{"compound": "AgAu2Sn", "space_group": "Pmm2", "method": "MACE-MPA-0 (machine-learned potential)", "remark": "without LO-TO splitting", "maximum zone-center phonon frequency (no LO-TO splitting) [cm⁻¹]": 122}
{"compound": "Ba2SnTiO6", "space_group": "P4/mmm", "system": "+3% biaxial strain in the (001) plane", "method": "PBE", "remark": "without LO-TO splitting", "maximum zone-center phonon frequency (no LO-TO splitting) [cm⁻¹]": 692}
{"compound": "GaAl2Sb3", "space_group": "P3m1", "system": "+2.4% biaxial strain in the (10-10) plane", "method": "PBEsol", "remark": "without LO-TO splitting", "maximum zone-center phonon frequency (no LO-TO splitting) [cm⁻¹]": 308}
{"compound": "InPS4", "space_group": "I-4", "system": "+1.5% biaxial strain in the (100) plane, other dimensions held", "method": "r2SCAN", "remark": "without LO-TO splitting", "maximum zone-center phonon frequency (no LO-TO splitting) [cm⁻¹]": 543}
{"compound": "NiAs-type SnCu", "method": "PBEsol", "remark": "without LO-TO splitting", "maximum zone-center phonon frequency (no LO-TO splitting) [cm⁻¹]": 237}
{"compound": "In2TeSe", "system": "sheet, -2% biaxial strain in its plane", "method": "PET-OMat-S (machine-learned potential)", "remark": "without LO-TO splitting", "maximum zone-center phonon frequency (no LO-TO splitting) [cm⁻¹]": 208}
{"compound": "ordered GaP0.25As0.75", "space_group": "Pmm2", "method": "MACE-MPA-0 (machine-learned potential)", "remark": "without LO-TO splitting", "maximum zone-center phonon frequency (no LO-TO splitting) [cm⁻¹]": 333}
{"compound": "wurtzite CdSe", "space_group": "P63mc", "method": "PBEsol", "remark": "without LO-TO splitting", "maximum zone-center phonon frequency (no LO-TO splitting) [cm⁻¹]": 190}